Calculated properties

gas-phase dissociation ZnMe(StBu) → Zn(StBu) + CH3 / B2GP-PLYP-D3(BJ)//ωB97X-D3(BJ) (remark: not checked against measurements) / dissociation energy at 0 K: 3.04 eV
cleavage of the VCl–Cl bond in gas-phase VCl₂ / PBE0-D3(BJ)//ωB97X-D3(BJ) (remark: not checked against measurements) / dissociation energy at 0 K: 4.71 eV
the gas-phase dissociation AlH2(NMe3) → AlH2 + NMe3 / PBE0-D3(BJ)//ωB97X-D3(BJ) (remark: not checked against measurements) / dissociation energy at 0 K: 1.20 eV
dissociation of an isolated Ag(allyl) molecule into atomic silver and an allyl radical / B2GP-PLYP-D3(BJ)//ωB97X-D3(BJ) (remark: not checked against measurements) / dissociation energy at 0 K: 1.30 eV
gas-phase dissociation SnMe3(Me-amd) → SnMe2(Me-amd) + CH3, Me-amd: N,N'-dimethylacetamidinato / ωB97M-V//ωB97X-D3(BJ) (remark: not checked against measurements) / dissociation energy at 0 K: 2.92 eV
symmetric cleavage of gas-phase N₂H₄ to give NH₂ + NH₂, parent molecule: hydrazine / PBE0-D3(BJ)//ωB97X-D3(BJ) (remark: not checked against measurements) / dissociation energy at 0 K: 2.71 eV
gas-phase dissociation 1-C4F8 → CF2CFCF2 + CF3, parent molecule: octafluoro-1-butene / ωB97M-V//ωB97X-D3(BJ) (remark: not checked against measurements) / dissociation energy at 0 K: 3.74 eV
cleavage of the Nb(O)H–H bond in gas-phase Nb(O)H₂ / r²SCAN-D4//ωB97X-D3(BJ) (remark: not checked against measurements) / dissociation energy at 0 K: 2.85 eV